Simulation summary

Task: estimate the PBEsol+D3(BJ) result for AuNO2F6 [#10] (under 1.5 GPa).
Answer: mean atomic volume 11.9 Å3/atom

Task: estimate the GGA-PBEsol result for SnPb4Se2Te3 [#160] (remark: doubtful: the gap is so narrow that the bands may be inverted).
Answer: m_h* (harmonic average over directions) 0.106 m₀

Q: What does GGA-PBEsol give for AlRhPdZn [#216] (remark: without LO-TO splitting)?
A: The highest phonon wavenumber at q = 0 (without LO–TO splitting) is 285 cm-1.

Task: estimate the r²SCAN result for Ta4W [#87].
Answer: unit cell dimension a 7.350 Å, unit-cell parameter c 3.255 Å, theoretical density 17.14 g cm⁻³ and average nearest-neighbor distance 2.782 Å